Within r2SCAN ΔSCF on r2SCAN+rVV10 geometries, an N atom (in a molecule with no bond to the surface; bonded to 2 C and Ta; N-C 1.45 to 1.46 Å, N-Ta 1.98 Å) of intact adsorbed Ta(NMe2)5 on β-Si3N4(0001) with 6.0 NH2 and 6.0 NH per nm² (coverage 0.67 per nm²) (remark: not checked against measurements) is found to have a core-level N 1s binding-energy shift (relative to N bonded to 2 C and Ta in gaseous Ta(NMe2)5, 1.45, 1.45 and 1.98 Å from its heavy neighbours) of -0.96 eV, an initial-state part of the N 1s shift (relative to N bonded to 2 C and Ta in gaseous Ta(NMe2)5, 1.45, 1.45 and 1.98 Å from its heavy neighbours) of -0.16 eV and a final-state (screening) part of the N 1s shift (relative to N bonded to 2 C and Ta in gaseous Ta(NMe2)5, 1.45, 1.45 and 1.98 Å from its heavy neighbours) of -0.80 eV.

Within RPBE at r2SCAN's lattice, N on O's site next to Sc on Zr's site in monoclinic ZrO2 (space group P21/c) (charge +1, at a 3-fold site of O, C1 symmetry) is found to have a bond length N-O (at the defect) of 1.396 Å.

Within rev-vdW-DF2, SiH2Cl on Co/Si-terminated CoSi(100) + 3.2 Me-amd/nm² precoverage (1.56 nm² cell, Me-amd: N,N'-dimethylacetamidinate) (remark: this method missed its lab check on clean surfaces; the layer has a lower arrangement that the search missed) is found to have a formation energy (against SiH4(g), HCl(g) and H2(g)) of -1.54 eV.

AlH(CH3)2 on the mixed aluminum/ruthenium-terminated RuAl (110) surface was studied in detailed balance with unit sticking on r2SCAN+rVV10//rev-vdW-DF2 (remark: the same calculation in rev-vdW-DF2 missed its lab check on binding energies; some starts fell apart, so it may be short-lived; the slab's lower magnetic state isn't used), where its log10 of the desorption rate constant in s⁻¹ (200 °C) equals -15.6, its log10 of the desorption rate constant in s⁻¹ (300 °C) equals -9.9 and its log10 of the desorption rate constant in s⁻¹ (400 °C) equals -5.8.

Fe on Ga's site in GaAlSb2 (space group P-4m2) (an ordered alloy) was studied in HSE06, where its distance from the Fe atom to its nearest neighbour, Sb (charge 0) equals 2.63 Å, its displacement of the Fe atom from the lattice site (charge 0) equals 0.02 Å, its distance from the Fe atom to its nearest neighbour, Sb (charge -1) equals 2.64 Å and its displacement of the Fe atom from the lattice site (charge -1) equals 0.02 Å.

An O atom (of a hydroxyl; neighbours Ga at 2.07 Å (which has 5 O), In at 2.12 Å (4 O); H at 0.979 Å; 0.98 Å from the defect) at interstitial H (charge +1; as a hydroxyl; nearest metals Ga at 2.5 Å, In at 2.6 Å, In at 2.7 Å, Ga at 2.9 Å and Zn at 3.0 Å) in amorphous In-Ga-Zn oxide (In:Ga:Zn = 1:1:2) was studied in HSE06 on r2SCAN geometries (remark: such values missed their lab check; a learned potential made the glass; the sign means little, as η is near 1), where its quadrupole coupling C_Q of ¹⁷O equals -5.85 MHz and its field-gradient asymmetry η equals 0.95.

InSb (F-43m) with Si on 3.12% of the In sites (4.5×10²⁰ cm⁻³) (periodic array of neutral dopants, at the undoped r2SCAN+rVV10 lattice, no spin-orbit coupling) was studied in r2SCAN (remark: the same calculation in HSE06 missed its lab check; the Fermi level is uncertain; the doped cell's gap is inverted; the sampled k-points may miss some valleys), where its Fermi level above the valence band edge equals 0.999 eV and its rise of the absorption edge equals 0.967 eV.

Within r2SCAN+rVV10//rev-vdW-DF2, the reaction Cu(CH3C(O)CHC(CH2)O)* → Cu* + CH3C(O)CHC(CH2)O* on Al/Cu-terminated η2-CuAl(001) (axes b < c < a) (remark: the same calculation in rev-vdW-DF2 missed its lab check) is found to have an activation barrier from the adsorbed reactant of 0.95 eV.

P_In point defect close to the Al2O3/InP(001) interface, In-terminated on the InP side (8.6 Å into the InP from interface 2, the lower cation-terminated (001) face of InP against Al2O3, at a site bonded to 4 P) was studied in r2SCAN (remark: one site in one model; the same calculation in HSE06 missed its lab check), where its effective correlation energy U (charge +1) equals 0.19 eV and its effective correlation energy U (charge 0) equals 0.58 eV.

Hf replacing Mg in cubic Cd1 Mg3 Te4 (space group P-43m) (ordered alloy) was studied in DD-RSH-CAM, where its zero phonon line (electron capture at charge +2) equals 1.70 eV, its relaxation energy (electron capture at charge +2) equals 0.24 eV, its mean phonon energy (electron capture at charge +2) equals 22 meV, its lower bound on the Huang Rhys factor (electron capture at charge +2) equals 10.6, its classical barrier to nonradiative capture (electron capture at charge +2) equals 2.25 eV and its emission peak if radiative (electron capture at charge +2) equals 1.46 eV.

Within HSE06, Pd replacing Zn in ZnO (zinc oxide) (minimum-energy configuration at every charge state) (remark: not checked against measurements) is found to have a relaxation volume (charge -1, Fermi level at the valence band top) of 6.0 Å³, a relaxation volume (charge -1, Fermi level at the conduction band bottom) of 3.4 Å³, a slope of the formation energy with tensile biaxial strain in the (001) plane (charge -1, Fermi level at the valence band top) of -89 meV/%, a slope of the formation energy with tensile strain under uniaxial stress along [100] (charge -1, Fermi level at the valence band top, minimum over orientations) of -50 meV/% and a slope of the formation energy with tensile strain under uniaxial stress along [100] (charge -1, Fermi level at the valence band top, maximum over orientations) of -13 meV/%.

transition state 2 of the Si(NHSiH3)(OH)2-NHSiH3 + H2F3⁻ reaction in water (Si-N cleavage, silicon nitride cluster model) (3 further explicit waters, etchant at 1 mol/L, associative path; at this point: Si-N breaks) was studied in ωB97M-V/SMD//B3LYP-D4, where its Si-N Wiberg bond order (bond to the leaving group) equals 0.08, its intrinsic atomic orbital charge on the central Si equals 1.92 e and its intrinsic atomic orbital charge on the leaving N equals -1.01 e.

the reaction Cu(P(CH3)3)(acac)* → Cu(CH3C(O)CHC(CH2)O)(P(CH3)3)* + H* on Al-terminated θ-CuAl2(001) precovered with 1.6 acac per nm² (1.83 nm² cell, acac: acetylacetonate) was studied in harmonic transition-state theory on optB88-vdW//rev-vdW-DF2 (remark: the same calculation in rev-vdW-DF2 missed its lab check on clean surfaces' barriers; the surface itself rearranges; an adsorbed state may be short-lived; it may split as it lands; may be too fast, as any rise to the separated fragments isn't counted), where its log10 of the forward rate constant in s⁻¹ (200 °C) equals -3.5, its log10 of the forward rate constant in s⁻¹ (300 °C) equals -0.6 and its log10 of the forward rate constant in s⁻¹ (400 °C) equals 1.4.

Within rev-vdW-DF2, an ordered monolayer of the carboxylic acid C3H6O2 (R-COOH → RCOO* + ½ H2, R = ethyl) on clean Ta(110) (remark: this kind of calculation missed its lab check; at one density or more, a carboxylate has bent over, and binds through its carbon too) is found to have a packing density with the lowest energy per molecule (out of 3.72, 4.35 and 5.21) of 3.72 molecules/nm².

Within HSE06, Sb replacing Ga in cubic Al1 Ga3 P4 (space group P-43m) (ordered alloy) (remark: a further charge may be stable) is found to have a highest stable charge of 2 e and a lowest stable charge of 0.00 e.

Within CCSD(T)//ωB97X-D3(BJ), the reaction of Si(CH3)2(NH2)2 with NH3 to form Si(CH3)(NH2)3 and CH4 in the gas phase is found to have a reaction enthalpy at 298 K of -69.9 kJ/mol.